First-principles data

crystal  case  method  remark  result
4H-SiC  titanium-for-silicon substitution complexed with a carbon vacancy defect, 4H polytype, charge +2, on the C site with 4 Si at 1.88 to 1.90 Å and the Si site with 4 C at 1.88 to 1.89 Å, atom: C with 3 Si at 1.88 Å and 1 Ti at 2.00 Å, 2.0 Å from the defect  PBEsol ΔSCF on r²SCAN geometries  such values missed their lab check  C 1s core-level shift relative to the same site in the perfect crystal 0.44 eV; C 1s BE shift referenced to the mean over C sites in the pristine host 0.41 eV
bare (-111) surface of monoclinic HfO2  C atom (bonded to H, 2 C and Zr; one of 5 alike) of intact adsorbed ZrCp(NMe2)3, coverage 0.76 × 10¹⁴ cm⁻²  r²SCAN ΔSCF on r²SCAN+rVV10 geometries  not checked against measurements  C 1s binding energy shift with respect to C bonded to H, 2 C and Zr in the free CpZr(NMe2)3 molecule -0.07 eV; initial-state part of the C 1s shift (relative to C bonded to H, 2 C and Zr in gaseous ZrCp(NMe2)3) 0.84 eV; final-state (screening) part of the C 1s shift (relative to C bonded to H, 2 C and Zr in gaseous ZrCp(NMe2)3) -0.91 eV
SiO2/4H-SiC(1-100) stack  C atom (bonded to 4 Si at 1.85 to 2.14 Å; 3.0 Å from the defect's centre; 3.8 Å into the 4H-SiC from the interface) at a C vacancy (charge -2; 5.6 Å into the 4H-SiC from the interface) in a stack  HSE06 ΔSCF  atoms' shifts narrowly missed their lab check; one small model of the interface  C 1s core-level shift relative to the mean binding energy inside defect-free 4H-SiC -1.38 eV
beta-Ga2O3 (010) (clean surface)  C atom (in C2H6N; bonded to 3 H and N; one of 2 alike) of the adsorbed product of the step Hf(NMe2)4 → Hf(NMe2)3* + NMe2*, coverage 0.73 × 10¹⁴ cm⁻²  r²SCAN ΔSCF on r²SCAN+rVV10 geometries  not checked against measurements; the surface is metastable, as it has a lower form; the product may have lower forms  C 1s CLS referenced to C bonded to 3 H and N in free Hf(NMe2)4, average of 8 like atoms 0.29 eV; C 1s ΔEi, initial-state part, relative to C bonded to 3 H and N in gaseous Hf(NMe2)4, averaged over 8 such atoms 1.32 eV; screening (final-state) component of the C 1s XPS shift relative to the 8-atom average for C bonded to 3 H and N in free Hf[N(CH3)2]4 molecules -1.03 eV
bare (101) surface of anatase TiO2  C atom (in C6H14N; bonded to H, N and 2 C; C-N 1.48 Å, C-C 1.53 Å) of the adsorbed product of the step SiH3* → SiH2* + H* (earlier: SiH3(NiPr2) dissociates at its bond to NiPr2), coverage 0.86 × 10¹⁴ cm⁻²  HSE06 ΔSCF on r²SCAN+rVV10 geometries  not checked against measurements; the product may have lower forms  core-level C 1s binding-energy shift (relative to C bonded to H, N and 2 C in gaseous SiH3(NiPr2)) -0.97 eV
α-cristobalite SiO2(101) surface with 4.9 single silanol groups per nm²  C atom (in a molecule with no bond to the surface; bonded to 3 H and Si; one of 6 alike) of intact adsorbed SiMe3(NHSiMe3), coverage 0.61 × 10¹⁴ cm⁻²  r²SCAN ΔSCF on r²SCAN+rVV10 geometries  not checked against measurements  core-level C 1s binding-energy shift (relative to C bonded to 3 H and Si in gaseous SiMe3(NHSiMe3)) -0.15 eV
clean Co(0001)  C atom (bonded to 3 H and C; 3.8 Å above the adsorbate-free surface's top heavy atom) of intact adsorbed AlEt3, coverage 1.19 × 10¹⁴ cm⁻²  PBEsol ΔSCF on r²SCAN+rVV10 geometries  not checked against measurements; partly dissociated, with a bond stretched by over 18%; at best metastable, as a reacted form is lower; the hole is probably overscreened in this small cell  core-level C 1s binding-energy shift (relative to C bonded to 3 H and C in gaseous AlEt3, after adding the adsorbate-free surface's work function) -0.86 eV
Si(100)-(2×1), with one NH2 and one H on each dimer, and every NH2 on the same side of the row  C atom (bonded to H, O and 2 C) of intact adsorbed AlMe2(OiPr), coverage 0.85 per nm²  PBEsol ΔSCF on r²SCAN+rVV10 geometries  not checked against measurements  EB(C 1s) − EB(C 1s of C bonded to H, O and 2 C in gaseous AlMe2(OiPr)) -1.85 eV